{"formula": "Zn on Al's site near the interface of amorphous Al2O3 on amorphous InGa3Zn2O8", "case": "0.2 Å into the amorphous Al2O3 from interface 2, at a site bonded to 4 O", "xc": "TASK", "remark": "one site in one model; shallow levels aren't counted", "stable charge state q at EF = EV (amorphous InGa3Zn2O8) [e]": 1, "stable defect charge for the Fermi level at the bottom of the conduction band of amorphous InGa3Zn2O8 [e]": -1}